Simulation summary

[MACE-MPA-0 (machine-learned potential)] LiAg2Al3O6 (space group C2/m): arithmetic mean of the Voigt and Reuss shear moduli = 57.54 GPa, E_VRH = 152.2 GPa, Poisson's ratio from the Hill-averaged bulk and shear moduli = 0.323, longitudinal sound velocity v_l (polycrystalline) = 6.654 km/s, speed of sound (shear waves, polycrystal) = 3.403 km/s, elastic-constant Debye temperature T_D = 508.4 K
[PET-OMAD-S (machine-learned potential)] ordered Mg0.4Cd0.6S (space group I-4m2): arithmetic mean of the Voigt and Reuss shear moduli = 16.84 GPa, E_VRH = 46.09 GPa, elastic stiffness constant C11 = 87.02 GPa, elastic stiffness constant C12 = 37.28 GPa, elastic stiffness constant C13 = 51.83 GPa, elastic stiffness constant C33 = 68.78 GPa
[PET-OMat-S (machine-learned potential)] BaYZn3Ag (space group Cc): arithmetic mean of the Voigt and Reuss shear moduli = 19.08 GPa, E_VRH = 50.17 GPa, highest zone-center phonon frequency of the computed cell = 166.3 cm⁻¹, mixing enthalpy with respect to Immm BaYZn4 and Immm BaYAg4 = -0.962 meV atom⁻¹, Poisson's ratio from the Hill-averaged bulk and shear moduli = 0.315, longitudinal sound velocity v_l (polycrystalline) = 3.454 km/s
[PET-MAD-S 1.6 (machine-learned potential)] TiNb3C2P2 (space group P3m1): arithmetic mean of the Voigt and Reuss shear moduli = 126.2 GPa, E_VRH = 312.4 GPa, elastic stiffness constant C11 = 324.7 GPa, elastic stiffness constant C12 = 118.2 GPa, elastic stiffness constant C13 = 134.7 GPa, elastic stiffness constant C33 = 372.0 GPa
[DFT-PBEsol] Sr2AlO4 (space group I4/mmm): arithmetic mean of the Voigt and Reuss shear moduli = 60.62 GPa, E_VRH = 156.1 GPa, elastic stiffness constant C11 = 204.8 GPa, elastic stiffness constant C12 = 60.59 GPa, elastic stiffness constant C13 = 90.28 GPa, elastic stiffness constant C33 = 216.2 GPa
[EAM (force field)] Ta2Fe2MoNi (space group C2/m): arithmetic mean of the Voigt and Reuss shear moduli = 79.88 GPa, E_VRH = 211.7 GPa, highest zone-center phonon frequency of the computed cell = 404.0 cm⁻¹, mixing enthalpy with respect to R-3m Ta2Fe3Ni and R-3m Ta2Mo3Ni = 5.985 meV atom⁻¹, Poisson's ratio from the Hill-averaged bulk and shear moduli = 0.325, longitudinal sound velocity v_l (polycrystalline) = 4.987 km/s
[SevenNet-0 (machine-learned potential)] Mg2ZrRh4Ge (space group P4/mmm): arithmetic mean of the Voigt and Reuss shear moduli = 41.70 GPa, E_VRH = 115.1 GPa, elastic stiffness constant C11 = 213.5 GPa, elastic stiffness constant C12 = 114.0 GPa, elastic stiffness constant C13 = 143.3 GPa, elastic stiffness constant C33 = 211.5 GPa
[PET-OMat-S (machine-learned potential)] ordered Mg0.6Zn0.4S0.6Se0.4 (space group R3m): arithmetic mean of the Voigt and Reuss shear moduli = 21.47 GPa, E_VRH = 56.99 GPa, elastic stiffness constant C11 = 91.48 GPa, elastic stiffness constant C12 = 40.83 GPa, elastic stiffness constant C13 = 33.73 GPa, elastic stiffness constant C33 = 94.63 GPa
[MACE-MPA-0 (machine-learned potential)] ordered Ta1.5Nb1.5Ir (space group R32): arithmetic mean of the Voigt and Reuss shear moduli = 83.88 GPa, E_VRH = 226.1 GPa, elastic stiffness constant C11 = 353.6 GPa, elastic stiffness constant C12 = 185.7 GPa, elastic stiffness constant C13 = 200.2 GPa, elastic stiffness constant C33 = 351.1 GPa
[GFN1-xTB (tight binding)] ZrMoS4 (space group R3m) (remark: doubtful: it relaxed to a cell whose proportions differ from the given one's by over 8%): arithmetic mean of the Voigt and Reuss shear moduli = 20.18 GPa, E_VRH = 53.66 GPa, elastic stiffness constant C11 = 130.7 GPa, elastic stiffness constant C12 = 55.53 GPa, elastic stiffness constant C13 = 16.33 GPa
[PET-MAD-S 1.6 (machine-learned potential)] ordered W0.75Mo0.25C (space group Cmm2): arithmetic mean of the Voigt and Reuss shear moduli = 216.9 GPa, E_VRH = 528.2 GPa, Poisson's ratio from the Hill-averaged bulk and shear moduli = 0.218, longitudinal sound velocity v_l (polycrystalline) = 6.610 km/s, speed of sound (shear waves, polycrystal) = 3.971 km/s, elastic-constant Debye temperature T_D = 597.3 K
[hybrid DFT (HSE06)] ordered Pd2Ge0.5Si0.5 (space group P4/mmm): arithmetic mean of the Voigt and Reuss shear moduli = 41.04 GPa, E_VRH = 113.5 GPa, elastic stiffness constant C11 = 204.1 GPa, elastic stiffness constant C12 = 178.0 GPa, elastic stiffness constant C13 = 116.1 GPa, elastic stiffness constant C33 = 225.8 GPa
[SevenNet-0 (machine-learned potential)] Sr2RuInO6 (space group Fm-3m) (remark: not the ground state): arithmetic mean of the Voigt and Reuss shear moduli = 53.26 GPa, E_VRH = 143.1 GPa, elastic stiffness constant C11 = 241.1 GPa, elastic stiffness constant C12 = 108.0 GPa, elastic stiffness constant C44 = 45.87 GPa, Poisson's ratio from the Hill-averaged bulk and shear moduli = 0.343
[DFT-PBEsol] RbSbTe2 (space group R-3m): arithmetic mean of the Voigt and Reuss shear moduli = 15.84 GPa, E_VRH = 40.07 GPa, elastic stiffness constant C11 = 51.29 GPa, elastic stiffness constant C12 = 13.37 GPa, elastic stiffness constant C13 = 19.64 GPa
[MACE-MPA-0 (machine-learned potential)] Cr4N (space group Cmmm): arithmetic mean of the Voigt and Reuss shear moduli = 99.33 GPa, E_VRH = 264.1 GPa, Poisson's ratio from the Hill-averaged bulk and shear moduli = 0.329, longitudinal sound velocity v_l (polycrystalline) = 7.427 km/s, speed of sound (shear waves, polycrystal) = 3.747 km/s, elastic-constant Debye temperature T_D = 572.6 K
[DFT-PBEsol] CuAuIn2Te4 (space group I-4): arithmetic mean of the Voigt and Reuss shear moduli = 18.19 GPa, E_VRH = 48.73 GPa, highest zone-center phonon frequency of the computed cell = 173.6 cm⁻¹, mixing enthalpy with respect to I-42d AuInTe2 and I-42d CuInTe2 = 0.974 meV atom⁻¹, Poisson's ratio from the Hill-averaged bulk and shear moduli = 0.340, longitudinal sound velocity v_l (polycrystalline) = 3.345 km/s
[optPBE-vdW] MgCu2GeTe4 (space group I-42m): arithmetic mean of the Voigt and Reuss shear moduli = 17.77 GPa, E_VRH = 46.87 GPa, elastic stiffness constant C11 = 58.94 GPa, elastic stiffness constant C12 = 36.47 GPa, elastic stiffness constant C13 = 35.36 GPa, elastic stiffness constant C33 = 56.04 GPa
[SevenNet-0 (machine-learned potential)] TaTiC (space group P31m): arithmetic mean of the Voigt and Reuss shear moduli = 68.83 GPa, E_VRH = 187.2 GPa, elastic stiffness constant C11 = 317.1 GPa, elastic stiffness constant C12 = 186.5 GPa, elastic stiffness constant C13 = 176.4 GPa, elastic stiffness constant C33 = 298.9 GPa
[PET-OMAD-S (machine-learned potential)] ordered Mg0.5Hg0.5SiP2 (space group I-4): arithmetic mean of the Voigt and Reuss shear moduli = 34.47 GPa, E_VRH = 90.32 GPa, elastic stiffness constant C11 = 116.6 GPa, elastic stiffness constant C12 = 62.61 GPa, elastic stiffness constant C13 = 65.13 GPa, elastic stiffness constant C33 = 96.96 GPa
[PET-OMat-S (machine-learned potential)] CaRhP (space group P6_3/mmc): arithmetic mean of the Voigt and Reuss shear moduli = 43.72 GPa, E_VRH = 113.7 GPa, elastic stiffness constant C11 = 202.7 GPa, elastic stiffness constant C12 = 117.4 GPa, elastic stiffness constant C13 = 24.12 GPa, elastic stiffness constant C33 = 153.4 GPa
[SevenNet-0 (machine-learned potential)] ordered LiTa0.75Nb0.25O3 (space group Im-3m): arithmetic mean of the Voigt and Reuss shear moduli = 89.18 GPa, E_VRH = 232.2 GPa, elastic stiffness constant C11 = 418.0 GPa, elastic stiffness constant C12 = 83.68 GPa, elastic stiffness constant C44 = 56.93 GPa, Poisson's ratio from the Hill-averaged bulk and shear moduli = 0.302
[PET-MAD-S 1.6 (machine-learned potential)] ordered Mg0.75Zn0.25Se (space group R-3m): arithmetic mean of the Voigt and Reuss shear moduli = 36.98 GPa, E_VRH = 94.04 GPa, elastic stiffness constant C11 = 122.3 GPa, elastic stiffness constant C12 = 45.71 GPa, elastic stiffness constant C13 = 37.77 GPa, elastic stiffness constant C33 = 130.3 GPa
[PET-OMAD-S (machine-learned potential)] CaAl2La (space group Fm-3m): arithmetic mean of the Voigt and Reuss shear moduli = 26.19 GPa, E_VRH = 66.36 GPa, elastic stiffness constant C11 = 62.24 GPa, elastic stiffness constant C12 = 40.09 GPa, elastic stiffness constant C44 = 46.00 GPa, Poisson's ratio from the Hill-averaged bulk and shear moduli = 0.267
[SevenNet-0 (machine-learned potential)] NaIrTe2 (space group P-3m1): arithmetic mean of the Voigt and Reuss shear moduli = 13.75 GPa, E_VRH = 37.69 GPa, elastic stiffness constant C11 = 84.84 GPa, elastic stiffness constant C12 = 53.51 GPa, elastic stiffness constant C13 = 33.77 GPa, elastic stiffness constant C33 = 51.52 GPa
[PET-OMat-S (machine-learned potential)] MoMgZn2 (space group P4/mmm): arithmetic mean of the Voigt and Reuss shear moduli = 26.96 GPa, E_VRH = 73.27 GPa, elastic stiffness constant C11 = 183.3 GPa, elastic stiffness constant C12 = 31.93 GPa, elastic stiffness constant C13 = 58.16 GPa, elastic stiffness constant C33 = 121.6 GPa
[PET-OMat-S+D3(BJ) (machine-learned potential)] NaCaCoH6 (space group F-43m): arithmetic mean of the Voigt and Reuss shear moduli = 30.18 GPa, E_VRH = 74.12 GPa, elastic stiffness constant C11 = 83.07 GPa, elastic stiffness constant C12 = 26.61 GPa, elastic stiffness constant C44 = 31.55 GPa, Poisson's ratio from the Hill-averaged bulk and shear moduli = 0.228
[GFN1-xTB (tight binding)] ordered Ga0.25Al0.75As0.25P0.5Sb0.25 (space group Cm): arithmetic mean of the Voigt and Reuss shear moduli = 29.03 GPa, E_VRH = 76.31 GPa, highest zone-center phonon frequency of the computed cell = 386.6 cm⁻¹, mixing enthalpy with respect to R3m GaAl3P3Sb and R3m GaAl3As3Sb = -9.718 meV atom⁻¹, Poisson's ratio from the Hill-averaged bulk and shear moduli = 0.314, calculated Vickers hardness (empirical relation) = 4.384 GPa
[PET-OMat-S (machine-learned potential)] LiSrP (space group P4/nmm): arithmetic mean of the Voigt and Reuss shear moduli = 32.22 GPa, E_VRH = 77.71 GPa, elastic stiffness constant C11 = 95.96 GPa, elastic stiffness constant C12 = 15.21 GPa, elastic stiffness constant C13 = 28.92 GPa, elastic stiffness constant C33 = 61.86 GPa
[MACE-MPA-0 (machine-learned potential)] Ni2CuAl (space group Fm-3m): arithmetic mean of the Voigt and Reuss shear moduli = 47.09 GPa, E_VRH = 128.6 GPa, energy relative to the P4/mmm phase = 14.72 meV atom⁻¹, Poisson's ratio from the Hill-averaged bulk and shear moduli = 0.366
[DFT-PBEsol] Ba2MgB2S6 (space group C2/m): arithmetic mean of the Voigt and Reuss shear moduli = 16.83 GPa, E_VRH = 44.92 GPa, Poisson's ratio from the Hill-averaged bulk and shear moduli = 0.335, longitudinal sound velocity v_l (polycrystalline) = 4.370 km/s, speed of sound (shear waves, polycrystal) = 2.177 km/s, elastic-constant Debye temperature T_D = 260.3 K
[SevenNet-0 (machine-learned potential)] CsRbNaAlH6 (space group F-43m): arithmetic mean of the Voigt and Reuss shear moduli = 10.71 GPa, E_VRH = 27.78 GPa, highest zone-center phonon frequency of the computed cell = 1426 cm⁻¹, mixing enthalpy with respect to Fm-3m Rb2NaAlH6 and Fm-3m Cs2NaAlH6 = 2.764 meV atom⁻¹, Poisson's ratio from the Hill-averaged bulk and shear moduli = 0.297, longitudinal sound velocity v_l (polycrystalline) = 3.568 km/s
[SevenNet-l3i5 (machine-learned potential)] La4BiSbO4 (space group Cmmm): arithmetic mean of the Voigt and Reuss shear moduli = 22.08 GPa, E_VRH = 59.05 GPa, highest zone-center phonon frequency of the computed cell = 511.0 cm⁻¹, mixing enthalpy with respect to I4/mmm La2BiO2 and I4/mmm La2SbO2 = -0.653 meV atom⁻¹, Poisson's ratio from the Hill-averaged bulk and shear moduli = 0.337, longitudinal sound velocity v_l (polycrystalline) = 3.659 km/s